DFT results

Calculations on a (110) slab of MoSi2-type AlAu2 (7.0 Å thick film) with PBE yield a DOS near E_F (about ±0.2 eV) of 0.312 states/eV per atom.

With PBEsol, we obtain for a (11-20) film of CuTi (with a thickness of about 8 Å) a calculated band gap of 0.00 eV.